Calculated properties

formula & symmetry & system & theory & remark & result \\
\hline
hydroxylated bixbyite In$_{2}$O$_{3}$(111), OH_br density = 3.4 nm⁻² (br = bridging) & - & reaction O-H* + AlCl3 → O-AlCl2* + HCl (first ligand exchange), 1.78 nm² simulation cell & r2SCAN+rVV10 & not checked against measurements & adsorption energy of the reactant before it reacts (negative values mean binding) -3.23 eV; energy change on going from the separated reactants to the separated products -1.71 eV; E$_{rxn}$ at the most stable site found (separated products vs. separated reactants) -1.90 eV; energy of the adsorbed products relative to the separated reactants, before desorption -2.10 eV; ΔE$_{des}$ of the gaseous product 0.39 eV \\
gaseous Be(OH)2 & - & name: dihydroxoberyllium & G0W0@ωB97X-D3(BJ)//ωB97X-D3(BJ) & not checked against measurements & negative of the energy of occupied level 2 relative to vacuum, counted from the highest, degenerate levels grouped 13.0 eV; negative of the energy of occupied level 3 relative to vacuum, counted from the highest, degenerate levels grouped 17.6 eV; negative of the energy of occupied level 4 relative to vacuum, counted from the highest, degenerate levels grouped 30.9 eV \\
reaction Al(C2H5)(hfac)* → Al(hfac)* + C2H5* on Al/Cu-terminated η2-CuAl(001) (axes b < c < a) & - & hfac: hexafluoroacetylacetonate & harmonic transition-state theory on rev-vdW-DF2 & this method missed its lab check on barriers & decadic logarithm of the forward rate coefficient in s⁻¹ at 200 °C -4.0; decadic logarithm of the forward rate coefficient in s⁻¹ at 300 °C -1.1; decadic logarithm of the forward rate coefficient in s⁻¹ at 400 °C 0.9; log₁₀(k_−1/s⁻¹), reverse step, per site with θ = 1 for each reacting adsorbate, T = 300 °C 3.3 \\
HfO2 & Pca21 & Zr on Hf's site next to a vacancy of O, charge -1, spin 1/2, on the O site with 4 Hf at a mean 2.18 Å, about C1 symmetry, nucleus: Zr with 6 O at 2.10 to 2.42 Å, part of the defect and with the most spin & DD-PBE0 on HSE06 geometries & hardly checked against measurements for such a metal; the electron may be partly the host's own; the orbital term is left out, and may be large; the isotropic part lacks core polarization & anisotropic component (A∥ − A$_{iso}$)/2 of the ⁹¹Zr hyperfine tensor 10.1 MHz \\
the reaction Rh(cod)(Cp)* → Rh(cyclo[CH2CH2CHCHCH2CHCHCH])(Cp)* + H* on Rh(111) precovered with 7.6 O per nm² & - & 1.57 nm² cell, cod: 1,5-cyclooctadiene & harmonic transition-state theory on r2SCAN+rVV10//rev-vdW-DF2 & the same calculation in rev-vdW-DF2 missed its lab check on clean surfaces' barriers; the layer rearranges into a higher form than its reference, and a lower one may exist; the layer has a lower arrangement that the search missed; the search may have missed a lower arrangement of the layer; the slab's lower magnetic state isn't used; may be too fast, as any rise to the separated fragments isn't counted & decadic logarithm of the forward rate coefficient in s⁻¹ at 200 °C 4.9; decadic logarithm of the forward rate coefficient in s⁻¹ at 300 °C 6.5; decadic logarithm of the forward rate coefficient in s⁻¹ at 400 °C 7.6 \\
a Si dangling bond (backed by two Si and one Ge) near the interface of HfO2/SiO2 on Si0.5Ge0.5(001) strained to Si & - & 0.6 Å into the Si0.5Ge0.5 from interface 4, the lower (001) face of Si0.5Ge0.5 against SiO2, total charge +1, reaction: Si-H + H on an anion → bare Si + H2 & r2SCAN + harmonic transition-state theory & one path at one site in one model; the reactants have a lower arrangement; only H's modes are counted; no tunnelling; the same calculation in HSE06 missed its lab check & forward kinetic isotope effect, k$_{H}$/k$_{D}$, at 125 °C 3.6; forward kinetic isotope effect, k$_{H}$/k$_{D}$, at 400 °C 2.3 \\
clean Al(111) & - & ordered monolayer of the amine C10H6F17N (R-NH2 → RNH2*, R = 1H,1H,2H,2H-perfluorodecyl), areal density 2.9 nm⁻², 1-molecule supercell & rev-vdW-DF2 & - & total number of gauche linkages in the tails 0 per cell; average number of bonds to the surface 1 per molecule; adsorbate–substrate bond distance r(N–Al) 2.16 Å \\
hydroxylated alpha-phase Al$_{2}$O$_{3}$ (0001) with 15.3 × 10¹⁴ bridging OH groups per cm² & - & N atom (in a molecule with no bond to the surface; bonded to C and N; accepting 2 H bonds from O) of intact adsorbed 1,2,4-triazole, adsorbed at an areal density of 0.73/nm² & HSE06 ΔSCF on r2SCAN+rVV10 geometries & - & binding energy E$_{b}$ of the nitrogen 1s level with respect to the vacuum level of the surface without adsorbates (calibrated to one measured line) 404.46 eV \\
interstitial H near the interface of Al2O3 on Al0.25Ga0.75N(0001) & - & 4.6 Å into the amorphous Al2O3 from interface 2, the N face, (000-1), of Al0.25Ga0.75N against Al2O3, bonded to 1 O at charge +1, bonded to 1 Al at charge -1 & r2SCAN & one site in one model; shallow levels aren't counted; its depth differs with its charge & lowest-energy charge state with the Fermi level at the Al$_{0.25}$Ga$_{0.75}$N valence band edge 1 e; stable charge q at the Al$_{0.25}$Ga$_{0.75}$N conduction-band edge Fermi level position -1 e \\
one N atom replacing one O atom in amorphous Ga-Zn oxide (Ga:Zn atomic ratio 1:1) & - & site: O, original bonds: O–Ga 1.85 Å, O–Ga 1.86 Å, O–Ga 1.87 Å & r2SCAN & a learned potential made the glass; not checked against measurements, and a related check on crystals missed; one site in one model & (+1/-1) defect level above the top of the valence band 0.78 eV \\
Ti-Al compound TiAl & P4/mmm & freestanding NW (wire axis ∥ [100], D = 1.01 nm), Miller indices of the 4-atom cell, 20 atoms per periodic unit, composition Al$_{10}$Ti$_{10}$ & RPBE on rescaled r2SCAN geometries & not checked against measurements & formation energy per atom relative to the parent bulk crystal at 0 K 0.793 eV atom⁻¹; effective surface energy γ$_{eff}$ at 0 K (excess energy per nominal area) 1.96 J/m^2 \\
gaseous GaHMe2 & - & name: hydridodimethylgallium & G0W0@ωB97X-D3(BJ)//ωB97X-D3(BJ) & not checked against measurements & negative of the energy of occupied level 2 relative to vacuum, counted from the highest, degenerate levels grouped 10.4 eV; negative of the energy of occupied level 3 relative to vacuum, counted from the highest, degenerate levels grouped 13.9 eV; negative of the energy of occupied level 4 relative to vacuum, counted from the highest, degenerate levels grouped 14.2 eV; negative of the energy of occupied level 5 relative to vacuum, counted from the highest, degenerate levels grouped 14.5 eV; negative of the energy of occupied level 6 relative to vacuum, counted from the highest, degenerate levels grouped 22.0 eV; negative of the energy of occupied level 7 relative to vacuum, counted from the highest, degenerate levels grouped 25.8 eV \\
V_As near the In$_{0.5}$Ga$_{0.5}$P/GaAs(001) interface, with the In$_{0.5}$Ga$_{0.5}$P pseudomorphic & - & 4.9 Å into the GaAs from interface 1, at a site bonded to 4 Ga, Fermi level at the VBM of GaAs, against grey As & HISS & one site in one model; the defect moves or rebonds away from this site; not converged with the cell's size; not checked against measurements & ΔE$_{f}$, charge state -2 6.55 eV; ΔE$_{f}$, charge state -3 7.36 eV \\
V monomer on bare GaN(10$\bar{1}$0) & - & - & transition-state theory on HSE06//r2SCAN+rVV10 with r2SCAN+rVV10's prefactor & the same calculation in r2SCAN+rVV10 missed its lab check on barriers; the adatom is metastable, as it's lower once it enters or rearranges the surface; assumes that the spin changes freely along the path; functionals disagree on its spin & surface-diffusion hop rate per path, lowest-barrier direction, 25 °C 8.2e+06 s⁻¹; surface-diffusion hop rate per path, lowest-barrier direction, 100 °C 1.3e+08 s⁻¹; surface-diffusion hop rate per path, lowest-barrier direction, 250 °C 3.2e+09 s⁻¹; surface-diffusion hop rate per path, lowest-barrier direction, 400 °C 1.9e+10 s⁻¹ \\
diffusion of the pair of substitutional Cu and a vacancy on Al sites along the coincidence interface of Al3Sc(111) with O-terminated α-quartz SiO2(0001) & - & lattices matched 3:4 by surface cells, in-plane rotation 30°, SiO$_{2}$ lattice strained to fit by 1.7% and 1.7% & r2SCAN & this method missed its lab check; an idealized interface; a lower structure may exist & point-defect segregation energy from bulk Al$_{3}$Sc (negative if exothermic) -2.18 eV \\
Al(Me-amd)(C$_{2}$H$_{5}$)$_{2}$ adsorption on the Al/Ru-terminated (110) surface of RuAl & - & Me-amd: N,N'-dimethylacetamidinate & optB88-vdW//rev-vdW-DF2 & the same calculation in rev-vdW-DF2 missed its lab check on binding energies & free energy of adsorption with harmonic vibrational contributions at 200 °C and 10 Pa -0.58 eV; free energy of adsorption with harmonic vibrational contributions at 300 °C and 10 Pa -0.22 eV; free energy of adsorption with harmonic vibrational contributions at 400 °C and 10 Pa 0.15 eV \\